DFT results

1. Ti₇N₈ (space group R3m): DFT (r2SCAN) shear modulus G 176 GPa, modulus of elasticity 430 GPa